Calculated properties

- V_O defect in the interface region of a-La2O3 on a-HfO2, z = 1.3 Å into a-HfO2 (z = 0 at interface 1), bonding neighbors: 3 Hf, 1 La: TASK (remark: one site in one model; a metastable level in HSE06; not converged with the cell's size; the same calculation in HSE06 missed its lab check) thermodynamic transition level ε(-1/-2) relative to the valence band maximum of amorphous La2O3 3.71 eV